Calculated properties

With PBE0-D3(BJ)/SMD//B3LYP-D4, we obtain for acetic acid-induced Si–O scission in Si(OSiH3)(OH)2-OSiH3 (a cluster mimicking SiO2) in aqueous medium (3 further explicit waters, etchant at 1 mol/L, associative path) (remark: this method missed its lab check; in ωB97M-V/SMD it lies below a neighboring minimum, so is no barrier from that side) a ΔG of TS2 vs. separated reactants (H transfer, 25 °C) of 69.4 kJ/mol.